Simulation summary

TiNb6Mo2 [C2/m] by DFT-r2SCAN => reflectance (450 nm) 58 %, reflectance (550 nm) 58 %, reflectance (633 nm) 60 %, reflectance (650 nm) 61 %
Ba3Au2In [P4/mmm] by DFT-r2SCAN => interband ε2 (3 eV) 3.3, interband ε2 (5 eV) 4.8
CaY2PtO6 [P2_1/c] by DFT-r2SCAN => energy above hull 67 meV/atom, cohesive energy 6.09 eV/atom, density 6.68 g/cm³, formation energy with spin-orbit coupling -2.791 eV/atom
ZrTi2Ni4As4 [Pm] by DFT-r2SCAN => mean Bader charge (Zr) 1.57 e, mean Bader charge (Ti) 1.44 e, mean Bader charge (Ni) -0.19 e, mean Bader charge (As) -0.92 e